DFT results

Q: What does DFT-r2SCAN give for SnAlMo3Nb3 (R3)?
A: The mean ε2 over 800–2500 nm (interband only, no Drude term) is 59.